{"compound": "lithium tetrachloroaurate (LiAuCl4)", "space_group": "C2/c, #15", "method": "DFT (r2SCAN)", "single-crystal elastic constant C11 [GPa]": 18.1, "single-crystal elastic constant C12 [GPa]": 8.9, "single-crystal elastic constant C13 [GPa]": 4.2, "single-crystal elastic constant C22 [GPa]": 13.3, "single-crystal elastic constant C23 [GPa]": 9.3, "single-crystal elastic constant C33 [GPa]": 22.0}
{"compound": "gallium orthophosphate (GaPO4)", "space_group": "I-4, #82", "method": "DFT (r2SCAN)", "mean Bader atomic volume of gallium [Å^3]": 8.8, "mean Bader atomic volume of phosphorus [Å^3]": 2.8, "mean Bader atomic volume of oxygen [Å^3]": 18.3}